Calculated properties

crystal & functional & remark & result \\
\hline
intergranular diffusion of Ge along the Σ5 (210)[001] symmetrical tilt boundary in fcc Cu & PBEsol & the same calculation in r2SCAN missed its lab check & activation enthalpy of diffusion in the [001] direction, including any defect formation enthalpy 0.97 eV; activation enthalpy of diffusion in the [1-20] direction, including any defect formation enthalpy 0.99 eV; minimum activation energy over directions, referenced to bulk diffusion -0.91 eV; difference between grain-boundary and bulk activation energies plus segregation energy (lowest-barrier direction) -1.32 eV \\
intergranular diffusion of O along the Σ5 (210)[001] symmetrical tilt boundary in fcc Rh & PBEsol & the same calculation in r2SCAN missed its lab check & activation enthalpy of diffusion in the [001] direction, including any defect formation enthalpy 0.89 eV; activation enthalpy of diffusion in the [1-20] direction, including any defect formation enthalpy 1.14 eV; minimum activation energy over directions, referenced to bulk diffusion -0.59 eV; difference between grain-boundary and bulk activation energies plus segregation energy (lowest-barrier direction) -2.24 eV \\
bulk diffusion of H in fcc Al & r²SCAN & this method missed its lab check & activation energy for diffusion (including any defect formation energy) 0.21 eV \\
O diffusion in bulk hcp Ru & PBEsol & the same calculation in r2SCAN missed its lab check & activation energy for diffusion (including any defect formation energy) 1.04 eV \\